DFT results

[HSE06 ΔSCF on r2SCAN+rVV10 geometries] dried a-SiO2 with strained, exposed Si atoms and 1.4 free OH groups per nm², surface O atom (bonded to 3 Si; 3.7 Å below the adsorbate-free surface's top heavy atom) beside intact adsorbed TaCl5, 0.69 nm⁻² coverage (remark: its lab check passed, but had no case like this; one small patch, and a learned potential made the glass; the surface is metastable, as it has a lower form; at best metastable, as a reacted form is lower; a bond of the surface opens): O 1s XPS binding energy referred to the vacuum level of the surface before adsorption and calibrated to a single measured peak = 539.58 eV, ΔE_B(O 1s) relative to the substrate line = 1.42 eV
[r2SCAN ΔSCF on r2SCAN+rVV10 geometries] amorphous HfO2 surface with OH at an areal density of 6.7 nm⁻², surface O atom (bonded to 2 H and Hf; donating an H bond to O; 0.1 Å below the adsorbate-free surface's top heavy atom) beside reacted HCl (split into Cl (on Hf) and H (on O)), 0.84 nm⁻² coverage (remark: its lab check passed, but had no case like this; one small patch, and a learned potential made the glass; other products may be lower): O 1s XPS binding energy referred to the vacuum level of the surface before adsorption and calibrated to a single measured peak = 537.81 eV, ΔE_B(O 1s) relative to the substrate line = 3.46 eV, initial-state contribution to the O 1s core-level shift relative to the substrate peak = 1.64 eV, screening component of the substrate-referenced oxygen 1s binding-energy shift = 1.82 eV
[r2SCAN ΔSCF on r2SCAN+rVV10 geometries] amorphous InGaZnO4 surface with OH at an areal density of 6.9 nm⁻², surface O atom (bonded to Zn and Ga, and to Ga of the adsorbate; 0.6 Å below the adsorbate-free surface's top heavy atom) beside the adsorbed product of the step O-GaEt2* + H2O → O-GaEt(OH)* + C2H6 (earlier: GaEt3 binds at O-H and loses Et as C2H6), 0.86 nm⁻² coverage (remark: its lab check passed, but had no case like this; one small patch, and a learned potential made the glass; the surface is metastable, as it has a lower form; the product may have lower forms): O 1s XPS binding energy referred to the vacuum level of the surface before adsorption and calibrated to a single measured peak = 535.05 eV, ΔE_B(O 1s) relative to the substrate line = 0.51 eV, initial-state contribution to the O 1s core-level shift relative to the substrate peak = -0.05 eV, screening component of the substrate-referenced oxygen 1s binding-energy shift = 0.56 eV
[PBEsol ΔSCF on r2SCAN+rVV10 geometries] bare m-ZrO2(-111) surface, surface O atom (bonded to 2 Zr, and to Mo of the adsorbate; 0.2 Å above the adsorbate-free surface's top heavy atom) beside intact adsorbed MoO2Cl2, 0.75 nm⁻² coverage (remark: its lab check passed, but had no case like this; at best metastable, as a reacted form is lower): O 1s XPS binding energy referred to the vacuum level of the surface before adsorption and calibrated to a single measured peak = 535.67 eV, ΔE_B(O 1s) relative to the substrate line = 0.33 eV